A15 trichromium silicide, -1.2% biaxial strain parallel to (110)
functional: LDA
density of states within about 0.2 eV of the Fermi level: 0.632 states/eV per atom
energy relative to the unstrained cell: 5.766 meV/atom
mean in-plane stress, positive in tension: -7.044 GPa

MgNiCuZn (space group F-43m), at 2.5 GPa
functional: HSE06
density of states within about 0.2 eV of the Fermi level: 0.311 states/eV per atom
mean Fermi velocity: 10.57 10⁵ m/s

CaLaAuCu (space group Amm2)
functional: WC
density of states within about 0.2 eV of the Fermi level: 0.745 states/eV per atom
mean Fermi velocity: 3.884 10⁵ m/s

HfGeN2O (space group I4mm), using the HfZrN2O cell parameters
functional: HLE17
density of states within about 0.2 eV of the Fermi level: 0.071 states/eV per atom

D022 VPd3 (space group I4/mmm)
functional: PBEsol+SOC
density of states within about 0.2 eV of the Fermi level: 0.856 states/eV per atom
largest spin moment on one atom: 0.498 μB
largest orbital moment on one atom, in size: 0.005 μB

Y2Ni2Sn (space group Immm)
functional: r2SCAN
density of states within about 0.2 eV of the Fermi level: 0.669 states/eV per atom
Drude plasma energy (mean over directions): 3.638 eV
resistivity times mean free path, ρλ (mean over directions): 15.83 10⁻¹⁶ Ω m²

HfNb2Mo3 (space group Cmmm), using the TiNb2Mo3 cell parameters
functional: HSE06
density of states within about 0.2 eV of the Fermi level: 0.730 states/eV per atom

NbTiC2 (space group Pmmn), using the ZrTiC2 cell parameters
functional: r2SCAN
density of states within about 0.2 eV of the Fermi level: 0.331 states/eV per atom

rock-salt scandium monosulfide, uniaxially strained by -2.25% along [001]
functional: PBEsol
density of states within about 0.2 eV of the Fermi level: 0.491 states/eV per atom
mean Fermi velocity: 7.643 10⁵ m/s
energy relative to the unstrained cell: 8.245 meV/atom
uniaxial stress, positive in tension: -7.077 GPa

Pd2P (space group Fm-3m), using the Cu2P cell parameters
functional: LDA (VWN)
density of states within about 0.2 eV of the Fermi level: 0.607 states/eV per atom
mean Fermi velocity: 6.220 10⁵ m/s

NbIr7 (space group Fm-3m), on the lattice of ZrIr7
functional: LDA
density of states within about 0.2 eV of the Fermi level: 0.834 states/eV per atom

CaLa2Cu (space group P4mm)
functional: SCAN
density of states within about 0.2 eV of the Fermi level: 1.115 states/eV per atom
mean Fermi velocity: 2.808 10⁵ m/s